First-principles data

Mo (Im$\bar{3}$m), randomly distributed Mg_Mo substitutional defects, concentration of 3.0 per 100 host sites by LDA on PBEsol geometries => density of states at the Fermi level 0.54 states/(eV atom)
CoSi2 (Fm-3m), randomly placed Cu atoms on Co sites, 5.8 per 100 lattice sites, or 17% of the Co sites by DFT (PBEsol) => density of states at the Fermi level 0.24 states/(eV atom)
ZrSi$_2$ (Cmcm), freestanding [001]-oriented nanowire, 0.59 nm in diameter,, 6-atom Zr$_2$Si$_4$ repeat unit by PBEsol on rescaled r2SCAN geometries => density of states at the Fermi level 1.10 states/(eV atom)
TaSi$_2$ (P6$_2$22), freestanding [2$\bar{1}$$\bar{1}$0]-oriented nanowire, 0.83 nm in diameter,, 18-atom Ta$_6$Si$_{12}$ repeat unit by PBEsol on rescaled r2SCAN geometries (remark: partly reconstructed from the ideal cut) => density of states at the Fermi level 0.312 states/(eV atom)
Ru (P6$_3$/mmc), randomly distributed W_Ru substitutional defects, concentration of 3.1 per 100 host sites by DFT (PBEsol) => density of states at the Fermi level 0.83 states/(eV atom)
Rh (Fm-3m), randomly placed Ti atoms on Rh sites, 5.8 per 100 lattice sites by DFT (PBEsol) => density of states at the Fermi level 1.2 states/(eV atom)
TaP (I4$_1$md), freestanding 2.85 nm thick membrane with (001) surface orientation, made, Ta-terminated upper face, dissimilar lower face, 20 atomic layers by DFT (r2SCAN) (remark: magnetic here, unlike the bulk, perhaps spuriously; functionals differ widely on its moments) => density of states at the Fermi level 0.218 states/(eV atom)
Al (Fm$\bar{3}$m), randomly distributed Sb_Al substitutional defects, concentration of 2.9 per 100 host sites by r2SCAN on PBEsol geometries => density of states at the Fermi level 0.39 states/(eV atom)
OsSi (Pm$\bar{3}$m), freestanding [100]-oriented nanowire, 1.52 nm in diameter,, 42-atom Os$_{21}$Si$_{21}$ repeat unit by RPBE on rescaled r2SCAN geometries => density of states at the Fermi level 0.501 states/(eV atom)
Cu (Fm$\bar{3}$m), randomly distributed Ti_Cu substitutional defects, concentration of 12.0 per 100 host sites by LDA on PBEsol geometries => density of states at the Fermi level 0.53 states/(eV atom)
Ta$_2$N (P$\bar{3}$m1), freestanding [2$\bar{1}$$\bar{1}$0]-oriented nanowire, 1.08 nm in diameter,, 21-atom Ta$_{14}$N$_7$ repeat unit by DFT (r2SCAN) (remark: magnetic here, unlike the bulk, perhaps spuriously) => density of states at the Fermi level 0.315 states/(eV atom)
Cr$_3$Si (Pm$\bar{3}$n), atomic site-swapping disorder, long-range order parameter S = 0.75 (S = 1 fully ordered, S = 0 fully random), ferromagnetic starting moments by r2SCAN on PBEsol geometries (remark: this functional tends to overestimate metals' moments) => density of states at the Fermi level 0.72 states/(eV atom), energy above the perfect crystal 0.128 eV/atom
NiSi (Pnma), randomly placed Ag atoms on Ni sites, 3.1 per 100 lattice sites, or 6% of the Ni sites by DFT (PBEsol) => density of states at the Fermi level 0.29 states/(eV atom)
TiSi2 (Fddd), randomly placed Co atoms on Ti sites, 11.9 per 100 lattice sites, or 36% of the Ti sites by DFT (PBEsol) => density of states at the Fermi level 0.40 states/(eV atom)
PdSi (Pnma), freestanding [001]-oriented nanowire, 0.43 nm in diameter,, 6-atom Pd$_3$Si$_3$ repeat unit by RPBE on rescaled r2SCAN geometries (remark: partly reconstructed from the ideal cut) => density of states at the Fermi level (broadened, with the Fermi level inside its gap) 0.0001 states/(eV atom)
HfN (Fm-3m), free-standing 1.17 nm thick (111) film, 9 atomic layers, both faces Hf-terminated by PBEsol on rescaled r2SCAN geometries (remark: functionals differ widely on its moments; another spin state competes) => density of states at the Fermi level 0.787 states/(eV atom)